First-principles data

cubic zinc-blende AlN with 12.5% of the cations substituted by Li and 25% by Hf, relaxed lattice parameters and positions (zero stress), one Al30Hf12Li6N48 SQS, no configurational averaging by HSE06 on r2SCAN+rVV10 geometries (remark: not checked against measurements) -> total energy relative to the wurtzite structure 157.6 meV per formula unit
cubic RuSi [No. 221], cobalt diffusing by the vacancy mechanism, occupying the Si lattice site, associated with a missing Si atom by RPBE on r2SCAN geometries (remark: not checked against measurements; a structure wasn't relaxed in its final electronic state; activation energies built on it missed their lab check) -> activation energy for migration in three dimensions 2.84 eV, highest saddle-point energy for solute jumps, relative to the most stable solute–vacancy pair 2.84 eV